Simulation summary

[PBEsol ΔSCF on r2SCAN+rVV10 geometries] bare RuAl(110), surface Ru atom (bonded to 6 Al and 4 Ru, and to Cl of the adsorbate; 0.1 Å above the adsorbate-free surface's top heavy atom; one of 2 alike) beside reacted BCl3 (split into BCl2 (on Ru) and Cl (on Al and Ru)), coverage 1.00 per nm² (remark: its lab check passed, but had no case like this; other products may be lower): Ru 3d5/2 BE shift from the substrate signal = 0.00 eV